Simulation summary

Q: What does r2SCAN meta-GGA give for an O atom (bonded to 2 In, 1 Ga and 1 Zn; 3.07 Å from the defect) at an O vacancy (charge +2; the missing O was bonded to 3 In; nearest metals In at 2.2 Å, In at 2.2 Å, In at 2.7 Å, In at 3.4 Å and In at 3.6 Å) in amorphous In-Ga-Zn oxide (In:Ga:Zn = 3:1:1) (remark: not checked against measurements; a learned potential made the glass; includes a lasting rearrangement of the glass; without the cell's charged background, about 0.2 eV higher per unit of positive charge; with the core hole its sign may differ)?
A: The O 1s binding energy shift without final-state effects, relative to the O average in the defect-free film is 0.33 eV and the defect-induced initial-state shift in the O 1s binding energy of the same atom is 0.31 eV.